First-principles data

Task: estimate the TPSS result for the neutral V<sub>C</sub> defect (site 1 of 2) in graphite (carbon) (space group P6<sub>3</sub>/mmc, no. 194) (supercell of 48 atoms) (remark: doubtful: the moment doesn't fit the electron count, so bands are partly filled on this k-mesh).
Answer: total magnetic moment per cell 0.514 μB and max. atomic spin moment m<sub>s</sub> 0.091 μB

Task: estimate the GGA-PBE result for N substituting for O (next to 1 Li and 1 W) in Li2CuW2O8 (space group P-1) (6.25% N).
Answer: total magnetic moment per cell 1 μB and max. atomic spin moment m<sub>s</sub> 0.409 μB

Q: What does GGA-PBEsol give for the N_O defect (1-fold site) in CuPb2TeO6 (space group I4/m) (substitution level 1/30) (remark: doubtful: the moment doesn't fit the electron count, so bands are partly filled on this k-mesh)?
A: The total magnetic moment per cell is 4.629 μB and the max. atomic spin moment m<sub>s</sub> is 0.536 μB.

Q: What does GGA-PBEsol give for the neutral V<sub>Si</sub> defect in SiGe<sub>2</sub>N<sub>4</sub> (space group P2<sub>1</sub>/m, no. 11) (supercell of 28 atoms)?
A: The total magnetic moment per cell is 4 μB and the max. atomic spin moment m<sub>s</sub> is 0.622 μB.

Task: estimate the revPBE result for the Ti<sub>Ga</sub> defect (site 1 of 2) in GaAl<sub>2</sub>N<sub>3</sub> (space group Pm, no. 6) (1 in every 4 substituted) (remark: doubtful: the moment doesn't fit the electron count, so bands are partly filled on this k-mesh).
Answer: total magnetic moment per cell 0.812 μB and max. atomic spin moment m<sub>s</sub> 0.501 μB

Task: estimate the revTPSS result for the As<sub>Se</sub> defect (6-fold site) in a sheet of Sb<sub>4</sub>Se<sub>3</sub>Te<sub>3</sub> (1 in every 6 substituted) (remark: doubtful).
Answer: total magnetic moment per cell 0.006 μB and max. atomic spin moment m<sub>s</sub> 0.001 μB

Q: What does r²SCAN give for the neutral V<sub>Cl</sub> defect in rhenium nitride tetrachloride (space group I4, no. 79) (supercell of 24 atoms)?
A: The total magnetic moment per cell is 1 μB and the max. atomic spin moment m<sub>s</sub> is 0.374 μB.

Q: What does r²SCAN give for the Al<sub>Sn</sub> defect in ilmenite magnesium metastannate (12.5% Al-doped)?
A: The total magnetic moment per cell is 1 μB and the max. atomic spin moment m<sub>s</sub> is 0.148 μB.

Task: estimate the BLYP result for the neutral Ta<sub>Pb</sub> defect in lead scandium tantalate (space group Amm2, no. 38) (supercell of 30 atoms) (remark: doubtful).
Answer: total magnetic moment per cell 0.088 μB and max. atomic spin moment m<sub>s</sub> 0.010 μB

Q: What does SCAN give for the neutral V<sub>Ni</sub> defect in rutile nickel(II) fluoride (supercell of 24 atoms)?
A: The total magnetic moment per cell is 0.000 μB and the max. atomic spin moment m<sub>s</sub> is 1.886 μB.

Q: What does DFT-LDA give for the C<sub>N</sub> defect (site 2 of 2) in β-silicon nitride (6.25% C-doped)?
A: The total magnetic moment per cell is 1 μB and the max. atomic spin moment m<sub>s</sub> is 0.704 μB.

Task: estimate the r²SCAN result for Bi substituting for Ge (site 3 of 3) in Ge3Si3N8 (space group Pm) (1 in 6).
Answer: total magnetic moment per cell 1 μB and max. atomic spin moment m<sub>s</sub> 0.216 μB

Q: What does DFT-LDA give for the P<sub>S</sub> defect in β-sodium disulfide (1 in every 16 substituted)?
A: The total magnetic moment per cell is 1 μB and the max. atomic spin moment m<sub>s</sub> is 0.206 μB.

Task: estimate the DFT-LDA result for substitutional zinc on the gallium site in InGaAl2O6 (space group R3, No. 146) (substitution level 1/4) (remark: doubtful: a missing or small moment may come from starting with too little spin, or none).
Answer: total magnetic moment per cell 0.000 μB and max. atomic spin moment m<sub>s</sub> 0.000 μB

Q: What does r²SCAN+rVV10 give for the neutral V<sub>Hf</sub> defect in hafnium titanate (space group Pmc2<sub>1</sub>, no. 26) (supercell of 24 atoms)?
A: The total magnetic moment per cell is 2 μB and the max. atomic spin moment m<sub>s</sub> is 0.756 μB.

Q: What does GGA-PBEsol give for the neutral V<sub>P</sub> defect (next to 2 Ga and 2 In) in In<sub>2</sub>Ga<sub>2</sub>AlP<sub>5</sub> (space group Cm, no. 8) (supercell of 30 atoms) (remark: doubtful)?
A: The total magnetic moment per cell is 0.497 μB and the max. atomic spin moment m<sub>s</sub> is 0.101 μB.

Q: What does r²SCAN give for a neutral Cr vacancy in a sheet of GeCrTe3 (30-atom cell) (remark: doubtful: the moment doesn't fit the electron count, so bands are partly filled on this k-mesh)?
A: The total magnetic moment per cell is 13 μB and the max. atomic spin moment m<sub>s</sub> is 3.326 μB.

Q: What does PBE0 give for Pb substituting for In in InP (space group I-4m2) (under -0.5% of biaxial strain in the (001) plane, 1 in 16) (remark: doubtful)?
A: The total magnetic moment per cell is 1 μB.

Q: What does r²SCAN give for the neutral V<sub>Y</sub> defect (site 2 of 2) in Sc<sub>4</sub>Y<sub>3</sub>N<sub>7</sub> (space group C2/m, no. 12) (supercell of 42 atoms) (remark: doubtful: the moment doesn't fit the electron count, so bands are partly filled on this k-mesh)?
A: The total magnetic moment per cell is 1.556 μB and the max. atomic spin moment m<sub>s</sub> is 0.215 μB.

Task: estimate the GGA-PBE result for the neutral Li<sub>i</sub> defect in SnGe<sub>3</sub>Si<sub>8</sub> (space group P3m1, no. 156) (supercell of 36 atoms) (remark: doubtful).
Answer: total magnetic moment per cell 0.427 μB and max. atomic spin moment m<sub>s</sub> 0.006 μB

Task: estimate the PBE+D3(BJ) result for In substituting for Mg in CdI2-type MgBr2 (space group P-3m1) (under -0.5% of biaxial strain in the (0001) plane, 11.1% In) (remark: doubtful).
Answer: total magnetic moment per cell 0.481 μB and max. atomic spin moment m<sub>s</sub> 0.175 μB

Task: estimate the RPBE result for a neutral C vacancy (next to 1 Si) in SnSiC2 (space group P3m1) (32-atom cell) (remark: doubtful).
Answer: total magnetic moment per cell 0.438 μB and max. atomic spin moment m<sub>s</sub> 0.196 μB

Q: What does PBE+D3(BJ) give for the Sb<sub>Te</sub> defect (site 2 of 3) in W<sub>4</sub>Se<sub>5</sub>Te<sub>3</sub> (space group P3m1, no. 156) (1 in every 9 substituted) (remark: doubtful)?
A: The total magnetic moment per cell is 0.085 μB and the max. atomic spin moment m<sub>s</sub> is 0.012 μB.

Task: estimate the GGA-PBEsol result for Cu substituting for Mg in MgB2TiO6 (space group R-3) (25% Cu).
Answer: total magnetic moment per cell 0.998 μB and max. atomic spin moment m<sub>s</sub> 0.639 μB

Q: What does AM05 give for the Ag<sub>Zn</sub> defect (site 2 of 3) in CdZn<sub>3</sub>O<sub>4</sub> (space group Pm, no. 6) (biaxially strained by -1.5% in the ordered crystal's own (001) plane, 1 out of 12)?
A: The total magnetic moment per cell is 1 μB and the max. atomic spin moment m<sub>s</sub> is 0.287 μB.

Task: estimate the GGA-PBEsol result for a neutral P vacancy in B6P (space group R-3m) (28-atom cell).
Answer: total magnetic moment per cell 0.903 μB and max. atomic spin moment m<sub>s</sub> 0.217 μB

Task: estimate the TPSS result for the Bi<sub>Si</sub> defect in diamond cubic silicon (space group Fd-3m, no. 227) (1 in every 32 substituted) (remark: doubtful).
Answer: total magnetic moment per cell 0.259 μB and max. atomic spin moment m<sub>s</sub> 0.006 μB

Q: What does PBE0 give for the S<sub>Cl</sub> defect in antiperovskite Na<sub>3</sub>OCl (1 in every 8 substituted)?
A: The total magnetic moment per cell is 1 μB and the max. atomic spin moment m<sub>s</sub> is 0.218 μB.

Q: What does GGA-PBE give for a neutral Ta-on-V antisite in Ta2VO6 (space group P42/mnm) (36-atom cell) (remark: doubtful: the moment doesn't fit the electron count, so bands are partly filled on this k-mesh)?
A: The total magnetic moment per cell is 4.704 μB and the max. atomic spin moment m<sub>s</sub> is 2.186 μB.

Task: estimate the GGA-PBE result for the P<sub>Te</sub> defect (next to 3 W) in WMoSe<sub>3</sub>Te (space group P3m1, no. 156) (16.7% P-doped) (remark: doubtful).
Answer: total magnetic moment per cell 0.001 μB and max. atomic spin moment m<sub>s</sub> 0.001 μB

Q: What does rev-vdW-DF2 give for the neutral V<sub>Se</sub> defect (site 3 of 3) in Mo<sub>4</sub>SSe<sub>3</sub>Te<sub>4</sub> (space group Pm, no. 6) (supercell of 24 atoms) (remark: doubtful)?
A: The total magnetic moment per cell is 0.121 μB and the max. atomic spin moment m<sub>s</sub> is 0.052 μB.

Q: What does GGA-PBEsol give for the Bi<sub>Sn</sub> defect in calcium orthostannate (space group Pbam, no. 55) (1 in every 4 substituted) (remark: doubtful)?
A: The total magnetic moment per cell is 0.458 μB and the max. atomic spin moment m<sub>s</sub> is 0.071 μB.